DFT results

compound; case; method; remark; Mo-F distance in the transition state (breaking bond) [Å]; magnitude of the transition state's imaginary frequency (rigid slab) [cm-1]; net Bader charge on the adsorbate in the transition state [e]; zero-point correction to the forward barrier [eV]
the reaction MoF* → Mo* + F* on Si-terminated Mo3Si(110) precovered with 5.9 F per nm²; 1.35 nm² cell; rev-vdW-DF2; "the barrier may be too high, as the path starts above the reactants' lowest state; the layer rearranges into a higher form than its reference, and a lower one may exist"; 3.52; 49; -0.66; 0.00